First-principles data

With r2SCAN+rVV10, we obtain for orthorhombic YGe(010) on an orthorhombic BaB₂Se₆(001) substrate (remark: this method failed a lab check: work of separation) a W_sep of 1.47 J/m².
Calculations on CoGa₃/6H-SiC(0001̄) with r²SCAN yield an energy per unit interface area of 1.65 J/m².
Calculations on hexagonal NbN(101̄1) on a zircon-type TaBO₄(100) substrate with r2SCAN+rVV10 yield a minimum interfacial distance of 2.05 Å and an interface dipole barrier of -1.26 eV.
Calculations on Os on BeTe(110) with r²SCAN yield an energy per unit interface area of 2.33 J/m².
Calculations on rhombohedral PtTe(0001) on an α-SrUO₄(011̄2) substrate with r2SCAN+rVV10 (remark: this method failed a lab check: work of separation) yield a W_sep of 0.49 J/m².
With r2SCAN+rVV10, we obtain for marcasite-type NiSb₂(110) on a rhombohedral KPrTe₂(0001) substrate (remark: this method failed a lab check: work of separation) a W_sep of 0.43 J/m².
Calculations on Cl interstitial at the NiGe(010)/Ge(001) interface (1.55×10¹⁴ per cm²) with HSE06 (remark: another sort of site lies lower; a nearly equal site gives another shift; a lone dopant may differ; an idealized interface; the same calculation in r2SCAN failed its lab check) yield a transfer energy from bulk Ge to bulk NiGe of 1.32 eV.
Calculations on tetragonal ZnSnP₂(110) on top of tetragonal AlInAs₂(100) [zincblende (110)] with r2SCAN+rVV10 with HSE06 band edges (remark: not checked against measurements) yield a valence band lineup (ZnSnP₂ measured from AlInAs₂) of -0.19 eV and a conduction band lineup (ZnSnP₂ measured from AlInAs₂) of 0.13 eV.
With r2SCAN with HSE06's opening, we obtain for amorphous SiO₂/largely crystalline HfO₂ with a mixed oxide layer of 75% Ag and 25% C (remark: a learned potential made the glass) a theoretical band gap of the slab of 3.303 eV.
Calculations on C15 ZrW₂(100) on a perovskite PrScO₃(100) substrate with r2SCAN+rVV10 (remark: this method failed a lab check: work of separation) yield a W_sep of 2.03 J/m².
With r2SCAN+rVV10, we obtain for cubic CoAl(110) on a cubic antiperovskite Ca₃PN(110) substrate (remark: this method failed a lab check: work of separation) a W_sep of 1.20 J/m².
Calculations on P42/mnm TiO2(100) on P3121 GeO2(10-11) with r2SCAN+rVV10 yield a minimum interfacial distance of 1.77 Å.
With r2SCAN+rVV10 with HSE06 band edges, we obtain for P42/mnm MoO2(101) on Cmcm Ta3N5(110) (remark: this method failed a lab check: a barrier's change between two metals on one substrate) an electron barrier height of 0.26 eV and a hole barrier height of 1.98 eV.
With r2SCAN+rVV10, we obtain for Pm-3m TmAu(100) on I-42d ZnGeP2(100) a minimum interfacial distance of 2.56 Å and an interface dipole barrier of -0.66 eV.
With r2SCAN+rVV10, we obtain for Sb(0001) on LaAlO3(10−14) (rhombohedral perovskite structure) an interface spacing of 2.58 Å.
With r2SCAN+rVV10 with HSE06 band edges, we obtain for tetragonal BaSrTi₂O₆(100) [perovskite (110)] on top of zinc-blende AlSb(110) a valence band lineup (BaSrTi₂O₆ measured from AlSb) of -3.08 eV and a conduction band lineup (BaSrTi₂O₆ measured from AlSb) of -1.33 eV.
With r²SCAN, we obtain for V on Cd2SeTe(110) an energy per unit interface area of 0.31 J/m².
With r2SCAN+rVV10 with HSE06 band edges, we obtain for TiO₂(112) [I4₁/amd] on top of pyrochlore La₂Sn₂O₇(100) a valence band lineup (TiO₂ measured from La₂Sn₂O₇) of 1.14 eV and a conduction band lineup (TiO₂ measured from La₂Sn₂O₇) of 0.29 eV.
With r2SCAN+rVV10, we obtain for cubic ScAs(100) on a tetragonal AgAuF₄(100) substrate (remark: this method failed a lab check: work of separation) a W_sep of 1.94 J/m².
Calculations on a crystalline MoZr gate electrode on a-ZrO₂, with 7 O/nm² at the interface with r²SCAN (remark: a learned potential made the glass) yield a work function of the separated electrode of 4.049 eV and a work of separation with slabs frozen at the interface geometry of 3.715 J/m².
Calculations on the 1L GaSe/PdBi₂ interface with r2SCAN+rVV10 with HSE06 band edges (remark: this method failed a lab check: a barrier's change between two contacts, against spectra) yield an electron barrier height of 0.513 eV and a hole barrier height of 2.475 eV.
Calculations on an a-Hf₀.₆Ti₀.₄O₁.₄₅N₀.₃₆/GaN gate stack with r²SCAN (remark: a learned potential made the glass) yield an insulator mass density ρ of 7.162 g/cm³ and an ε_inf (insulator) of 5.136.
With r2SCAN+rVV10 with HSE06 band edges, we obtain for tetragonal Ga₂AsP(100) [zincblende (110)] on top of monoclinic Al₂O₃(100) a valence band lineup (Ga₂AsP measured from Al₂O₃) of 2.78 eV and a conduction band lineup (Ga₂AsP measured from Al₂O₃) of -2.10 eV.
Calculations on orthorhombic Tl₂BeF₄(001) on top of tetragonal Sr₂ZnN₂(001) with r2SCAN+rVV10 with HSE06 band edges yield a valence band lineup (Tl₂BeF₄ measured from Sr₂ZnN₂) of -3.80 eV and a conduction band lineup (Tl₂BeF₄ measured from Sr₂ZnN₂) of -0.36 eV.
Calculations on the Sb(0001)–IrO₂(100) interface with r2SCAN+rVV10 (remark: this method failed its lab check) yield a W_sep of 1.56 J/m², a Wad (capped at 2γ_metal) of 0.60 J/m² and a contact angle θ of 0 deg.
Calculations on cubic BaSnO₃(110) on top of ferroelectric orthorhombic HfO₂(110) with r2SCAN+rVV10 with HSE06 band edges yield a valence band lineup (BaSnO₃ measured from HfO₂) of 0.49 eV and a conduction band lineup (BaSnO₃ measured from HfO₂) of -2.96 eV.
Calculations on Fm-3m NbC(100) on Pnma TiSi(210) with r2SCAN+rVV10 yield a W_sep of 1.77 J/m², a minimum interfacial distance of 1.92 Å and a contact potential difference of -0.82 eV.
Calculations on 1L-SnS/1L-CdI₂ with HSE06 with r2SCAN's spin-orbit shift yield a theoretical energy gap of CdI₂ of 3.116 eV and a theoretical energy gap of SnS of 2.126 eV.
Calculations on orthorhombic PtSi(101) on a tetragonal AlGaAs₂(112) [zincblende (110)] substrate with r2SCAN+rVV10 (remark: this method failed a lab check: work of separation) yield a W_sep of 1.64 J/m².
Calculations on Fm-3m Ca(100) on Cmcm Sr3Sn2O7(100) with r2SCAN+rVV10 (remark: this method failed a lab check: work of separation) yield a W_sep of 1.40 J/m².
With r²SCAN, we obtain for PdSi/GaN(101̄0) an energy per unit interface area of 1.21 J/m².
With r2SCAN+rVV10, we obtain for orthorhombic BaCl₂(001) on a hexagonal BeO(101̄0) substrate a W_sep of 0.52 J/m², a minimum interfacial distance of 2.15 Å and an interface dipole barrier of -0.71 eV.